First-principles data

| Formula | Space group | Functional | Remark | Result |
|---|---|---|---|---|
| BaCu2O4 | #62 | r2SCAN+U | - | signed distance to the hull of all other phases (positive above) 32 meV/atom |
| Cs2CuNbTe4 | #70 | r²SCAN | - | signed distance to the hull of all other phases (positive above) -4 meV/atom |
| CuAu3Ga2Al2Te8 | P-4 | r2SCAN+rVV10 | with spin-orbit coupling | signed distance to the hull of all other phases (positive above) 41 meV/atom |
| O13Ti5V2 | #2 | r2SCAN+U | - | signed distance to the hull of all other phases (positive above) 14 meV/atom |
| Ag5TlSe | P4/nmm | r2SCAN+rVV10 | - | signed distance to the hull of all other phases (positive above) 19 meV/atom; DOS at the Fermi level 0.20 per eV per atom |
| Ga2In7Ni9 | #191 | r²SCAN | - | signed distance to the hull of all other phases (positive above) 0 meV/atom; DOS at the Fermi level 0.41 per eV per atom |
| GeHgS4Zn | #82 | r2SCAN+rVV10 | - | signed distance to the hull of all other phases (positive above) 24 meV/atom |
| O4TaTi | #7 | r2SCAN+U | - | signed distance to the hull of all other phases (positive above) 31 meV/atom |
| VO | Cmcm | r2SCAN+U | - | signed distance to the hull of all other phases (positive above) 19 meV/atom |
| FeSi-type OsSi | #198 | r²SCAN | - | signed distance to the hull of all other phases (positive above) -2 meV/atom |
| AmO | Fm-3m | r²SCAN | with spin-orbit coupling | signed distance to the hull of all other phases (positive above) 43 meV/atom |
| C4N5Nb5Sc4 | #164 | r²SCAN | - | signed distance to the hull of all other phases (positive above) 23 meV/atom; DOS at the Fermi level 0.25 per eV per atom |